- alpha-quartz GeO2 (space group P3121), F on O's site next to a vacancy of Ge, charge -1: r²SCAN (remark: such values missed their lab check) Ge 2p initial-state CLS (binding-energy scale, perfect-crystal reference) of one atom at a distance of 3.6 Å from the defect centre -0.25 eV, O 1s initial-state CLS (binding-energy scale, perfect-crystal reference) of one atom at a distance of 3.7 Å from the defect centre -0.53 eV, O 1s initial-state CLS (binding-energy scale, perfect-crystal reference) of one atom at a distance of 3.8 Å from the defect centre -0.29 eV, O 1s initial-state CLS (binding-energy scale, perfect-crystal reference) of one atom at a distance of 4.0 Å from the defect centre -0.43 eV, Ge 2p initial-state CLS (binding-energy scale, perfect-crystal reference) of one atom at a distance of 4.3 Å from the defect centre -1.14 eV, O 1s initial-state CLS (binding-energy scale, perfect-crystal reference) of one atom at a distance of 4.5 Å from the defect centre -1.22 eV